{"compound": "MgNiSi", "space_group": "P4/nmm, #129", "system": "(100) surface plane, 5.8-Å-thick slab", "method": "HSE06", "remark": "doubtful", "average DOS within approximately ±0.2 eV of the Fermi level [states/eV per atom]": 0.335}